With MS2, we obtain for VTiSi2 (Cmmm) (-1.5% uniaxial strain along [001]) a N(E) within ~0.2 eV of EF of 0.589 states/eV per atom, a mean carrier speed at the Fermi energy of 3.648 10⁵ m/s, an elastic strain energy of 2.065 meV/atom and an axial stress under uniaxial loading (tensile positive) of -3.040 GPa. Calculations on body-centered cubic elemental ruthenium with LDA yield a N(E) within ~0.2 eV of EF of 1.855 states/eV per atom and a mean carrier speed at the Fermi energy of 3.848 10⁵ m/s.